Simulation summary

crystal, symmetry, method, mean density of states in a window of roughly ±0.4 eV centred on EF [states/eV per atom], mixing enthalpy with respect to R3m SrIrZn2 and R3m SrIrCd2 [meV per atom]
SrIrZnCd, Cm, HSE06, 0.421, 53.16